- O vacancy with added H and F near the interface of orthorhombic Hf0.5Zr0.5O2(100) on amorphous SiO2, 0.3 Å from interface 1, on the orthorhombic Hf0.5Zr0.5O2 side: HSE06 (remark: one site in one model; shallow levels aren't counted) stable charge with the Fermi level at the VBM of orthorhombic Hf0.5Zr0.5O2 2 e, stable charge with the Fermi level at the CBM of orthorhombic Hf0.5Zr0.5O2 -2 e
- Co(acac) adsorbed on Co/Si-terminated CoSi2(110), acac: acetylacetonate: r²SCAN+rVV10//rev-vdW-DF2 (remark: the same calculation in rev-vdW-DF2 missed its lab check) formation energy (against Co(s), CH4(g), H2O(g) and H2(g)) 3.68 eV
- hydroxylated α-Al2O3(0001), with 15.3 bridging OH per nm², V atom (in C6H14O3V; bonded to 3 O, and to O of the surface) of the adsorbed product of the step O-H* + VO(OiPr)3 → O-VO(OiPr)2* + iPrOH, coverage 0.73 per nm²: HSE06 ΔSCF on r²SCAN+rVV10 geometries (remark: not checked against measurements; the product may have lower forms; less sure, as electrons probably drifted into a level that the hole pulls down; less sure for a transition metal in a compound) core-level V 2p3/2 binding-energy shift (relative to V bonded to 4 O in gaseous VO(OiPr)3) -1.03 eV
- Aurivillius-phase SrBi2Ta2O9 in Cmc21, No. 36, W_Sr center: r2SCAN Bader charge of the W atom (defect charge +4) 3.07 e, Bader charge of the W atom (defect charge +3) 2.75 e, Bader charge of the W atom (defect charge +2) 2.34 e, Bader charge of the W atom (defect charge +1) 2.09 e, Bader charge of the W atom (defect charge 0) 1.76 e
- oxygen vacancy close to the interface between amorphous SiO2 and (010) β-Ga2O3, 0.9 Å from interface 1 on the β-Ga2O3 side, 3-fold Ga-coordinated site: HSE06 (remark: one site in one model) net spin moment (charge state 0) 0.00 μB, shortest distance across the vacancy, Ga-Ga (charge state 0) 2.58 Å
- Ru(10-10) with 1.1×10¹⁴ F/cm² on its terrace, etch step *RuO3 + *F → RuO3F(g) (the Ru is an adatom, and takes F from the terrace), A = 0.92 nm² per surface cell: transition-state theory on RPBE//r²SCAN+rVV10 (remark: not checked against measurements; its electronic state is in doubt; r2SCAN+rVV10's magnetism here may be an artefact; the products lie above the transition state) log10 of the rate constant of crossing the barrier in s⁻¹ (from the start of the path, 25 °C) 7.8, log10 of the rate constant of crossing the barrier in s⁻¹ (from the start of the path, 250 °C) 9.9, log10 of the rate constant of crossing the barrier in s⁻¹ (from the start of the path, 600 °C) 11.0
- dissociation of surface-bound cyclo[C(CH2CH3)CH2CH2CH2CH2] into cyclo[C(CH2CH3)CH2CH2CH2CH]* and H* on NiAl(100) terminated by Al: optB88-vdW//rev-vdW-DF2 (remark: not checked against measurements) reaction energy (each species adsorbed separately) -0.63 eV
- the reaction cyclo[CH2CH2CH2CHCHCH]* → chd* + H* on Rh(100), chd: 1,3-cyclohexadiene: rev-vdW-DF2 C-H distance in the transition state (breaking bond) 1.43 Å, magnitude of the transition state's imaginary frequency (rigid slab) 653 cm-1, net Bader charge on the adsorbate in the transition state -0.08 e, zero-point correction to the forward barrier -0.14 eV
- oxygen vacancy with incorporated sulfur near the interface between amorphous HfO2 and the amorphous InGa3Zn2O8 beneath it, in the amorphous InGa3Zn2O8, 0.7 Å away from interface 1: TASK (remark: one site in one model; includes a wider rearrangement of the stack; an unsure charge correction; the same calculation in HSE06 missed its lab check) transition level above valence band of amorphous InGa3Zn2O8 (+6/0) 1.68 eV
- Ni3Al in Pm-3m, No. 221, Br trapped at a vacancy of Al, Br coordination: 12 Ni, incl. E_f(V_Al) vs. elemental Al, Br source: HBr, H2 released: r2SCAN (remark: not checked against measurements; run without spin, though r2SCAN would give the crystal moments) solution energy (without zero-point energy) 4.87 eV, solution energy (with zero-point energy) 4.86 eV
- bare m-HfO2(-111) surface with HCl added (10.7 per nm²), recoil ejection of HCl from the surface, kick to the intact HCl along the outward normal, no covalent anchoring, Cl sitting 2.95 Å lower than the highest atom, cell area 1.31 nm², 0 K: r2SCAN (remark: on a coarse k-mesh that may miss the band edges) computed band gap of the slab (before the kick) 3.98 eV
- beta-Si3N4, (C_Si + V_N) complex, N site type: 3 × Si at mean 1.74 Å, spin polarization 1 μB at q = 0 and 0 μB at q = -1, metastable minimum used for q = 0: r2SCAN (remark: such energies were too low in their lab check) vertical emission energy if radiative (electron capture at charge 0) 1.07 eV, vertical photoionization energy (electron release from charge -1) 3.21 eV, vertical emission energy if radiative (hole capture at charge -1) 1.78 eV, vertical photoionization energy (hole release from charge 0) 3.92 eV
- bare Ta(110), reaction Cl* + AlMe2* → AlMe2Cl (ligand's removal by a reducing agent's fragment; following AlMe2Cl → AlMe2* + Cl*; the grafted Al is bonded to four Ta of the surface), 1.23 nm² cell: rev-vdW-DF2//r²SCAN+rVV10 (remark: not checked against measurements; no saddle was found; the starting surface has a lower form) activation barrier 2.73 eV
- Ni(111) with an adatom, reaction Ni(CO)* → Ni(CO)(g) at the added Ni atom (originally bonded to 3 Ni), A = 1.30 nm² per surface cell: r²SCAN+rVV10 (remark: not checked against measurements) desorption energy of the etch product 3.38 eV
- reaction TiCpCl3* + H* → TiCpCl2* + HCl* on Si/Ti-terminated Ti5Si3(0001): harmonic transition-state theory on RPBE//rev-vdW-DF2 (remark: the program warned about an electronic state; an adsorbate's ring lies on the surface, and has nearly left its metal; the path's real top is probably higher; only an estimate, as no saddle converged) log10 of the backward rate constant in s⁻¹ (300 °C, per site at unit coverages) 9.1
- 4H-SiC(0001) with a full H monolayer on the surface Si atoms, after 6.1 nm⁻² of the H have been replaced by I, removal of one surface atom as SiI4(g), A = 0.98 nm² per surface cell: rev-vdW-DF2//r²SCAN+rVV10 (remark: not checked against measurements; an upper bound; on the hexagonally stacked one of this polytype's two terraces) removal energy (at the easiest site found, with any ligands taken from the surface) 7.29 eV
- a-InZnO (In:Zn = 1:2), O atom (bonded to 3 In and 1 Zn at 2.07 to 2.31 Å), quenched sample no. 5, free of defects: LAK on r²SCAN geometries (remark: such values missed their lab check; a learned potential made the glass) quadrupole coupling C_Q of ¹⁷O -2.33 MHz
- amorphous InGaZnO4 with an amorphous Al2O3 overlayer, Ga vacancy with added 2 H (charge -1; 2.3 Å into the amorphous InGaZnO4 from the interface; nearest its centre are Zn at 1.1 Å, O at 2.0 Å and O at 2.0 Å) in a stack: PBEsol on HSE06 geometries (remark: atoms' shifts narrowly missed their lab check; one small model of the interface; includes a wider rearrangement of the stack; an unsure alignment; the passivant doesn't stay bonded at the defect) initial-state Ga 2p binding-energy shift caused by the defect (one atom 4.4 Å from the defect's centre) 0.66 eV, initial-state O 1s binding-energy shift caused by the defect (mean over 2 atoms 4.6 Å from the defect's centre) 0.11 eV, initial-state Al 2p binding-energy shift caused by the defect (one atom 4.6 Å from the defect's centre) -0.07 eV, initial-state Zn 2p binding-energy shift caused by the defect (one atom 4.6 Å from the defect's centre) 0.40 eV, initial-state O 1s binding-energy shift caused by the defect (one atom 5.0 Å from the defect's centre) 0.27 eV, initial-state O 1s binding-energy shift caused by the defect (one atom 5.2 Å from the defect's centre) 0.35 eV
- self-trapped holes (a peroxide at charge +2) in amorphous In-Ga-Zn oxide (In:Ga:Zn = 2:3:1), on atoms within a few Å of an O site at the top of the valence band, originally bonded to Ga at 1.86 Å, Zn at 1.88 Å, In at 2.06 Å: DD-PBE0 (remark: a learned potential made the glass; not checked against measurements, and a related check on crystals missed; one site in one model) transition level below conduction band (+2/0) 2.13 eV, transition level above valence band (+2/0) 1.49 eV
- HfZrO4 in Pc, No. 7, (C_O + Ti_Hf) complex, polar orthorhombic phase, Hf and Zr in alternate (001) planes, charge +2, on the O site with 2 Hf at 2.04 to 2.13 Å and 1 Zr at 2.17 Å, atom: C with 2 O at 1.46 to 1.48 Å, 1 Ti at 1.98 Å and 1 Hf at 2.32 Å, part of the defect: r²SCAN ΔSCF (remark: such values missed their lab check) core-level C 1s binding-energy shift (relative to C on O's site at charge -2) 5.58 eV, initial-state part of the C 1s shift (relative to C on O's site at charge -2) 5.04 eV, final-state (screening) part of the C 1s shift (relative to C on O's site at charge -2) 0.54 eV
- WCl2I3 + HI → WClI4 + HCl TS (protolysis, gas phase), on the doublet potential energy surface: ωB97X-D3(BJ) magnitude of the imaginary frequency 608 cm-1, total Hirshfeld charge on the first reactant's atoms -0.07 e, net spin population on the first reactant's atoms 0.98
- reaction Ru(acac)2(CO)2* → Ru(acac)(CO)2* + acac* on Al-terminated RuAl(100) precovered with 1.9 CH3CH(CH2)CH3 per nm², 1.61 nm² cell, acac: acetylacetonate: r²SCAN+rVV10//rev-vdW-DF2 (remark: the same calculation in rev-vdW-DF2 missed its lab check on clean surfaces' barriers) activation barrier from the adsorbed reactant 0.28 eV
- non-crystalline In–Ga–Zn oxide with [In]:[Ga]:[Zn] = 1:2:1, O atom (bonded to 2 Ga and 1 Zn at 1.85 to 1.95 Å), quenched sample no. 5, free of defects: LAK on r²SCAN geometries (remark: such values missed their lab check; a learned potential made the glass) quadrupole coupling C_Q of ¹⁷O 5.01 MHz
- Al-Nb co-doped Pbcn HfO2 (6.25 cat.% Al, 6.25 cat.% Nb), on a (001) polar-phase template at -2% epitaxial strain, in its own energetically favored orientation, one Hf28Al2Nb2O64 quasirandom configuration: PBEsol (remark: not checked against measurements) shortest edge of the pseudocubic cell 4.881 Å, middle edge of the pseudocubic cell 5.126 Å, longest edge of the pseudocubic cell 5.677 Å
- near-interface La_Si in SiO2/4H-SiC (polar faces), interface 2: SiO2 on C-face 4H-SiC(000-1), depth in SiC: 0.9 Å, nearest neighbors of site: 4 C: r2SCAN (remark: one site in one model; includes a wider rearrangement of the stack; not converged with the cell's size) effective correlation energy U (charge -1) 1.27 eV
- manganese-doped InP (F-43m) with a dopant concentration of 6.1×10²⁰ atoms/cm³ (3.12% of the indium replaced), neutral dopants repeated periodically, r2SCAN-rVV10 lattice constants of the undoped host, site symmetry -43m, SOC neglected: LAK on r²SCAN geometries (remark: not checked against measurements) Fermi level below the valence band edge 0.035 eV, Fermi level below the conduction band edge 1.606 eV
- non-crystalline In–Ga–Zn oxide with [In]:[Ga]:[Zn] = 2:1:1, In atom (bonded to 5 O; to 6 O without the defect; 3.70 Å from the defect) at an O vacancy holding two H (charge +2; as one H on metal and a hydroxyl; the missing O was bonded to 1 In, 2 Ga and 1 Zn; nearest metals Ga at 1.7 Å, Zn at 2.0 Å, In at 2.2 Å, Ga at 2.9 Å and In at 3.8 Å): LAK on r²SCAN geometries (remark: such values missed their lab check, which had only other elements; a learned potential made the glass) quadrupole coupling C_Q of ¹¹⁵In 240 MHz
- diffusion of the pair of substitutional Al and a vacancy on Si sites in bulk C11b MoSi2: r2SCAN (remark: not checked against measurements) migration barrier 0.60 eV
- otherwise hydrogen-terminated Si(110) surface, band of the Si-H stretch of SiH bonded to three Si (3 modes per cell) beside the reacting site before the step SiHCl3(g) → SiCl3* + H* (at two bonded surface atoms (bare Si and bare Si)), A_cell = 1.3 nm²: rev-vdW-DF2 harmonic wavenumber (intensity-weighted mean) 2061 cm-1
- bare WC(0001), ending in W, ordered monolayer of the thiol C6H6S (R-SH → RS* + ½ H2, R = phenyl), packing density 3.9 molecules/nm², 2 per supercell: r²SCAN+rVV10 on rev-vdW-DF2 geometries (remark: not checked against measurements) work function of the uncoated surface 5.15 eV
- threefold-coordinated Si atom with one dangling bond and three Si neighbours, near the interface between Al2O3 and Si(001), 0.5 Å into the Si from interface 2, the lower (001) face of Si against Al2O3, total charge 0, reaction: Si-H + H′2 → Si-H′ + HH′: r²SCAN + transition-state theory with a kT/h prefactor (remark: one path at one site in one model; the same calculation in HSE06 missed its lab check) log10 of the zero-point-corrected forward rate per second (at 125 °C) -19.0, log10 of the zero-point-corrected forward rate per second (at 400 °C) -5.7, log10 of the zero-point-corrected reverse rate per second (at 125 °C) -17.6, log10 of the zero-point-corrected reverse rate per second (at 400 °C) -4.9
- bare Co(0001), ordered monolayer of the phosphonic acid C7H9O3P (R-PO(OH)2 → RPO3H* + ½ H2, R = benzyl), 3.17 molecules per nm², 1 per cell: optB88-vdW on rev-vdW-DF2 geometries (remark: not checked against measurements) reaction energy per molecule (from the uncoated surface and the gas, negative if favourable) -2.35 eV